Computed values

Ba<sub>4</sub>Si<sub>2</sub>Te<sub>5</sub>Se<sub>3</sub>(0 1 1) [P1], terminated by Ba over Te, from the bulk band edges
functional: r2SCAN+rVV10
ionization potential: 4.14 eV

AgScP<sub>2</sub>S<sub>6</sub> [P-31c]
functional: r2SCAN+rVV10
layer thickness between outermost nuclei: 3.34 Å
layer strain when freed: 0.0 %
layer spacing in the crystal: 6.46 Å
shortest contact between layers: 3.71 Å

3R-CuInO<sub>2</sub>(11-20), terminated by CuInO<sub>2</sub> over CuInO<sub>2</sub>, from the bulk band edges
functional: DFT-r2SCAN
ionization potential: 4.39 eV

AgSeS<sub>2</sub>O<sub>8</sub> [C2/m]
functional: r2SCAN+rVV10
energy above hull: 111 meV/atom
cohesive energy: 3.85 eV/atom
density: 3.90 g/cm³

rhombohedral GeTe, Ti<sub>Ge</sub>
functional: r2SCAN+rVV10 with HSE06 band edges
transition level above valence band (+2/+1): 0.06 eV
transition level below conduction band (+2/+1): 0.66 eV
transition level above valence band (+1/0): 0.31 eV
transition level below conduction band (+1/0): 0.41 eV

Ag<sub>2</sub>CdGeTe<sub>3</sub>Se [Cm], In<sub>Cd</sub>
functional: DD-RSH-CAM
transition level above valence band (+1/0): 0.77 eV
transition level below conduction band (+1/0): 0.01 eV

β-Si<sub>3</sub>N<sub>4</sub>, Hf<sub>Si</sub>-B<sub>Si</sub> associate
functional: PBE0
binding energy (positive if they attract) (B_Si(0) + Hf_Si(0) → B_Si–Hf_Si(0)): 0.48 eV
binding energy (positive if they attract) (B_Si(-1) + Hf_Si(0) → B_Si–Hf_Si(-1)): 0.38 eV

Cu<sub>3</sub>SnO<sub>4</sub> [Cm]
functional: DFT-r2SCAN
nearest neighbours (Cu–O): 1.86 Å
nearest neighbours (Sn–O): 1.96 Å

Zn<sub>4</sub>SeS<sub>3</sub> [P-43m], N<sub>Se</sub>, at the allowed chemical potentials that minimize its formation energy
functional: r2SCAN with HSE06 band edges
remark: further charges may be stable
formation energy with Fermi level in mid gap: 1.49 eV

SmZn [Pm-3m], (111) surface, ending in Zn over Sm and, on the other side, ending in Sm over Zn
functional: DFT-r2SCAN
mean surface energy: 1.17 J/m²
mean tensile surface stress averaged over directions: 0.9 N/m

MgSiP<sub>2</sub> [Pna2<sub>1</sub>], Si<sub>P</sub>, at (0.1, 0.15, 0.4), Wyckoff 4a
functional: DD-RSH-CAM
transition level above valence band (+1/0): 0.61 eV
transition level below conduction band (+1/0): 2.11 eV
transition level above valence band (0/-1): 1.24 eV
transition level below conduction band (0/-1): 1.48 eV

MgSnO3 [R3c], interstitial H
functional: DFT-HSE06
transition level above valence band (+1/0): 4.10 eV
transition level below conduction band (+1/0): 0.04 eV

BeZnSi2P4 [I-4]
functional: DFT-r2SCAN
volume: 17.8 Å³ per atom

Cu<sub>2</sub>Ga<sub>2</sub>SeS<sub>3</sub> [C2], Mg<sub>Ga</sub>
functional: r2SCAN with HSE06 band edges
transition level above valence band (0/-1): 0.07 eV
transition level below conduction band (0/-1): 1.86 eV

polar orthorhombic HfO<sub>2</sub> [Pca2<sub>1</sub>], interstitial B diffusion, +3 charge state
functional: DFT-r2SCAN
migration barrier (along [0 0 1]): 0.71 eV
upper bound on the migration barrier (within the (0 1 0) plane): 1.39 eV
upper bound on the migration barrier (in all three dimensions): 2.57 eV

La<sub>3</sub>YO<sub>6</sub> [R-3]
functional: DFT-r2SCAN
nearest neighbours (Y–O): 2.27 Å
nearest neighbours (La–O): 2.37 Å

YCuSe<sub>2</sub> [P2/m], Mg<sub>Cu</sub>, at the allowed chemical potentials that minimize its formation energy
functional: r2SCAN with HSE06 band edges
remark: further charges may be stable
formation energy with Fermi level in mid gap: 0.95 eV

SrMnAsF(1 0 2) [P4/nmm], terminated by MnF over As, from the bulk band edges
functional: DFT-HSE06
ionization potential: 3.96 eV

Zn2TeSe [Cm], Se on Zn's site, site 2a at 0.24 0 0.75, in the growth that favours it most
functional: r2SCAN+rVV10 with HSE06 band edges
formation energy with Fermi level in mid gap: 2.48 eV

Sr<sub>2</sub>Zr<sub>7</sub>O<sub>16</sub> [R-3], O vacancy diffusion, ion charge: -2, path: the easiest
functional: r2SCAN on a learned potential's paths
migration barrier: 1.37 eV

V<sub>2</sub>O<sub>3</sub>(SeO<sub>4</sub>)<sub>2</sub> [C2/c], Mo<sub>V</sub>
functional: DFT-HSE06
transition level above valence band (+1/0): 2.46 eV
transition level below conduction band (+1/0): 1.27 eV

trigonal Te [P3121], interstitial Cu
functional: r2SCAN+rVV10 with HSE06 band edges
transition level above valence band (+1/0): 0.60 eV
transition level below conduction band (+1/0): 0.00 eV

CuSeF [C2/m]
functional: r2SCAN+rVV10
net magnetic moment: 0.00 μB per atom

HgCdS<sub>2</sub>(1 0 0) [Pna2<sub>1</sub>], terminated by HgCdS<sub>2</sub> over HgCdS<sub>2</sub>, from the bulk band edges
functional: r2SCAN+rVV10
ionization potential: 6.00 eV